1. α-Al$_{2}$O$_{3}$, pair made of a gallium atom occupying an aluminum lattice site and an oxygen monovacancy (Ga$_{Al}$–V$_{O}$), charge 0: r2SCAN meta-GGA Bader charge of O (mean over 2 atoms 3.1 Å from the defect's centre) -1.70 e, Bader charge of O (one atom 3.2 Å from the defect's centre) -1.65 e, Bader charge of Al (one atom 3.3 Å from the defect's centre) 2.53 e, Bader charge of O (one atom 3.4 Å from the defect's centre) -1.68 e, Bader charge of Al (one atom 4.6 Å from the defect's centre) 2.52 e
2. quartz (SiO$_{2}$) [P3$_{2}$21], magnesium atom occupying a silicon lattice site (Mg$_{Si}$), charge -2: r2SCAN meta-GGA Bader charge of O (mean over 4 atoms 1.9 Å from the defect's centre) -1.58 e, Bader charge of Si (mean over 4 atoms 3.1 Å from the defect's centre) 3.20 e, Bader charge of O (mean over 3 atoms 3.5 Å from the defect's centre) -1.62 e, Bader charge of O (mean over 3 atoms 3.6 Å from the defect's centre) -1.62 e, Bader charge of O (one atom 4.0 Å from the defect's centre) -1.61 e
3. clean monoclinic HfO$_{2}$(001) surface, O atom (in C2H5O; bonded to C, and to 2 Hf of the surface) of reacted EtOH (split into C2H5O (on Hf) and H (on O)), coverage 0.95 per nm²: r2SCAN on r2SCAN+rVV10 geometries (remark: the surface is metastable, as it has a lower form; other products may be lower) Bader charge of O (ground state) -1.24 e, Bader charge of O (with the core hole, counting its charge) -0.74 e, adsorbate's gain of Bader electrons with the core hole (which overstates the charge transfer) 0.29
4. monoclinic ZrO$_{2}$, pair made of a carbon atom occupying an oxygen lattice site and a carbon atom occupying an oxygen lattice site (C$_{O}$–C$_{O}$), charge -2, on the O site with 4 Zr at 2.15 to 2.27 Å and the O site with 3 Zr at 2.05 to 2.16 Å: r2SCAN meta-GGA Bader charge of O (one atom 3.6 Å from the defect's centre) -1.31 e, Bader charge of O (one atom 4.6 Å from the defect's centre) -1.31 e, Bader charge of O (one atom 5.2 Å from the defect's centre) -1.35 e, Bader charge of O (one atom 5.3 Å from the defect's centre) -1.35 e
5. 0.25 ML O(fcc)/Ir(111)-(2×2), O atom (bonded to C; O-C 1.17 Å) of intact adsorbed CoCp(CO)2, coverage 0.98 per nm²: r2SCAN on r2SCAN+rVV10 geometries (remark: partly dissociated, with a bond stretched by over 18%; at best metastable, as a reacted form is lower; a bond of the surface opens) Bader charge of O (ground state) -1.13 e, Bader charge of O (with the core hole, counting its charge) -0.73 e, adsorbate's gain of Bader electrons with the core hole (which overstates the charge transfer) 0.86
6. InGaZnO$_{4}$ [P2/m], pair made of an aluminum atom occupying a zinc lattice site and a nitrogen atom occupying an oxygen lattice site (Al$_{Zn}$–N$_{O}$), Ga and Zn ordered in rows, charge 0, on the O site with 2 Ga at 1.89 to 1.90 Å and 2 Zn at 1.99 to 2.34 Å: r2SCAN meta-GGA Bader charge of O (mean over 2 atoms 3.9 Å from the defect's centre) -1.31 e, Bader charge of O (one atom 4.0 Å from the defect's centre) -1.28 e, Bader charge of Zn (one atom 4.1 Å from the defect's centre) 1.33 e, Bader charge of O (one atom 4.4 Å from the defect's centre) -1.30 e